Compound & Case & Functional & Remark & Result \\
\hline
bare Si(100)-p(2×2) with buckled dimers & reaction GaEt3 → GaEt2* + Et* (dissociative adsorption), 1.18 nm² cell & HSE06-D3(BJ)//r²SCAN+rVV10 & its k-points omit Γ, so the gap may be too wide & theoretical gap between the highest occupied and lowest unoccupied levels of the unreacted thin slab (surface states included) 0.80 eV; ε$_{HOMO}$ of the starting slab relative to the vacuum level -5.50 eV; slab ε$_{LUMO}$ referenced to the vacuum level (before reaction) -4.70 eV; theoretical post-reaction bandgap of the thin slab with surface states included and the products still adsorbed 0.98 eV \\
(101)-oriented alpha-cristobalite SiO$_{2}$ with a silanol number of 4.9 OH/nm2 (all single silanols) & reaction O-AlMeCl* + NH2 → O-AlCl(CH2)* + NH3 (hydrogen abstraction by a radical; following O-H* + AlMe2Cl → O-AlMeCl* + CH4; the grafted Al is bonded to one O and one OH of the surface), 1.63 nm² cell & HSE06-D3(BJ)//r²SCAN+rVV10 & - & theoretical gap between the highest occupied and lowest unoccupied levels of the unreacted thin slab (surface states included) 6.39 eV; ε$_{HOMO}$ of the starting slab relative to the vacuum level -7.99 eV; slab ε$_{LUMO}$ referenced to the vacuum level (before reaction) -1.60 eV; theoretical E$_{LUMO}$ − E$_{HOMO}$ of the thin slab in the TS configuration (surface states counted) 3.26 eV; theoretical E$_{LUMO}$ − E$_{HOMO}$ of the thin slab after the step (surface states counted, any volatile product removed) 3.88 eV; post-reaction HOMO level of the slab relative to E$_{vac}$ (any gaseous by-product removed) -6.60 eV \\